{"formula": "strontiofluorite (SrF2)", "xc": "HSE06+SOC", "calculated band gap [eV]": 8.79}
{"formula": "cubic Ni3O4", "sg": "Fd-3m, cubic", "xc": "optB88-vdW+U", "remark": "doubtful: the average over energy may be far from the value at the Fermi level itself, and can even change the other way", "density of states within about 0.4 eV of the Fermi level [states/eV per atom]": 0.544}